Simulation summary

CuSn4AuBi4 (C2), +1.6% biaxial strain in the (001) plane by SevenNet-0 (machine-learned potential) -> strain energy per atom 2.135 meV per atom, average in-plane normal stress (+ tensile, − compressive) 0.749 GPa